| crystal | space group | case | method | remark | result |
|---|---|---|---|---|---|
| monoclinic Cu<sub>2</sub>Ga<sub>2</sub>Se<sub>3</sub>S | C2 | - | derived from AMSET without the carriers' screening of phonons (r2SCAN's bands fitted to HSE06's, with spin-orbit coupling), and from the phonons' Boltzmann equation (r2SCAN) | - | dimensionless figure of merit at 600 K, optimized over hole concentration, with the phonon thermal conductivity scaled from 300 K 0.306 |
| monoclinic Zn<sub>3</sub>Te<sub>2</sub>Se | Cc | - | HSE06 | - | theoretical bandgap 2.08 eV |
| cubic Pb<sub>3</sub>CdSe<sub>4</sub> | Pm-3m | - | vdW-DF3-opt2 | - | calculated density 7.85 g/cm^3; formation energy ΔE<sub>cp</sub> relative to the most competing phases 55 meV per atom; N(E<sub>F</sub>) 0.11 per eV per atom |
| Bi2In2Se5 | R3m | - | r2SCAN+rVV10 | - | calculated density 6.56 g/cm^3; formation energy ΔE<sub>cp</sub> relative to the most competing phases 13 meV per atom; cohesive energy (E<sub>coh</sub>) 3.19 eV per atom |
| trigonal TmMn<sub>2</sub>O<sub>6</sub> | P-31m | - | r2SCAN | - | variation of reflectance R with polarisation at 633 nm 4 points; average interband ε<sub>2</sub> from 800 to 2500 nm 3.9; spectrally averaged (700–1350 nm) volume-normalised absorption of a small nanosphere in water 5.2 μm² per μm³; spectrally averaged (400–700 nm) volume-normalised absorption of a small nanosphere in water 2.3 μm² per μm³ |
| Tl2PbZrSe4 | C2/c | - | full matrix elements in PBEsol, on HSE06's bands | - | hole mobility calculated with full matrix elements 140 cm² V⁻¹ s⁻¹ |
| orthorhombic Co<sub>2</sub>TeSeBr<sub>2</sub> | Pmm2 | - | r2SCAN+rVV10 | - | maximum local magnetic moment 0.56 μ_B; magnetic polarization J 0.00 T; Fermi-level spin polarization magnitude 0.00 %; energy by which FM order is favored over the best competing order -12 meV per magnetic atom |
| ThTi2O6 | C2/c | gap: HSE06, wavelength: 589, thickness: 500 | r2SCAN with independent particles and HSE06's gap, at 589 nm | - | sub-direct-gap refractive index n(589 nm) 2.239; birefringence at 589 nm (if below the direct band gap) 0.138 |
| tetragonal AgZn<sub>2</sub>InTe<sub>4</sub> | I-42m | - | r2SCAN+rVV10 | - | κ<sub>ph</sub>,a (300 K, r2SCAN BTE) 3.79 W m-1 K-1; κ<sub>ph</sub>(300 K) parallel to b from the Peierls–Boltzmann equation at the r²SCAN level 3.79 W m-1 K-1; lattice thermal conductivity along [001] at room temperature obtained by solving the BTE with r2SCAN force constants 3.33 W m-1 K-1; Λ at κ<sub>cum</sub>/κ<sub>L</sub> = 0.5 (r2SCAN phonon BTE, 300 K) 100.8 nm; κ<sub>L</sub> (avg., isotopically pure, 300 K, r2SCAN-BTE) 3.67 W m-1 K-1; four-phonon scattering fraction for heat-carrying modes at room temperature from the Boltzmann transport equation with r2SCAN 23.1 % |
| monoclinic Zr<sub>4</sub>Al<sub>2</sub>S | C2/m | - | r2SCAN+rVV10 | - | calculated density 5.38 g/cm^3; formation energy ΔE<sub>cp</sub> relative to the most competing phases 45 meV per atom; cohesive energy (E<sub>coh</sub>) 5.77 eV per atom; N(E<sub>F</sub>) 0.62 per eV per atom |
| cubic Li<sub>3</sub>NbS<sub>4</sub> | P-43m | - | r2SCAN | - | phonon thermal conductivity κ<sub>ph</sub> in the direction where it is highest, from the Boltzmann equation with r2SCAN at room temperature 2.34 W m-1 K-1 |
| orthorhombic Sc<sub>5</sub>Nb<sub>2</sub>C<sub>7</sub> | Cmmm | - | PBEsol | - | formation energy from the elements -0.48 eV per atom |
| hexagonal YCo<sub>5</sub> | P6/mmm | (21-30) surface plane | r2SCAN | - | surface formation energy 1.98 J/m2 |
| NaNbS2 | P63/mmc | - | r2SCAN | - | magnetic moment 0.00 μB per atom |
| tetragonal MgIn<sub>2</sub>SnSb<sub>4</sub> | I-42m | - | HSEsol | - | formation energy from the elements -0.19 eV per atom |
| hexagonal Sc<sub>4</sub>AsTe<sub>3</sub> | P6<sub>3</sub>/mmc | - | r2SCAN+rVV10 | - | hyperbolic bandwidth 0.00 eV; C* value in CIELAB colour space 2; perceptual lightness L* 62; redness (a*) 2; CIELAB b* 2; smallest eigenvalue of the plasma frequency tensor 1.84 eV |
| tetragonal BaNdGaO<sub>4</sub> | I4mm | - | an optimally tuned hybrid | 4f levels left out | theoretical bandgap 5.19 eV |
| monoclinic SrBi<sub>4</sub>S<sub>7</sub> | Cm | (20-3) surface plane | r2SCAN+rVV10 | - | surface formation energy 0.53 J/m2 |
| tetragonal MoO(PO<sub>4</sub>) | P4/n | - | r2SCAN+U+rVV10 | - | formation energy from the elements -2.24 eV per atom |
| orthorhombic Li<sub>2</sub>MgF<sub>4</sub> | Pbam | - | r2SCAN+rVV10 | - | phonon thermal conductivity κ<sub>ph</sub> in the direction where it is highest, from the Boltzmann equation with r2SCAN at room temperature 4.03 W m-1 K-1 |
| tetragonal Ru<sub>8</sub>Os | I4/mmm | - | r2SCAN | - | modulus of rigidity 204 GPa; Young's modulus E 510 GPa |
| monoclinic Ca<sub>2</sub>V<sub>3</sub>O<sub>8</sub> | C2/m | - | harmonic phonons in HSE06 (with PBEsol+U's Born charges) | - | mean phonon wavenumber at the HSE06 level 381 cm-1; ZPE (HSE06) 70.9 meV per atom; lowest phonon frequency at cell-doubling wavevectors (HSE06, negative if imaginary) 71 cm-1; HSE06 maximum phonon frequency ω<sub>max</sub> 799 cm-1; HSE06-calculated single-axis √⟨u²⟩ of O at T = 0 K 0.0551 angstrom; average force constant of oxygen (HSE06) 220 N/m |
| orthorhombic BaGa<sub>2</sub>As<sub>2</sub>O<sub>7</sub> | Pnma | - | r2SCAN | - | magnetic moment 0.00 μB per atom |
| BaSrMgP2 | Cmc21 | (021) surface | r2SCAN+rVV10 | may be polar | surface formation energy 0.86 J/m2 |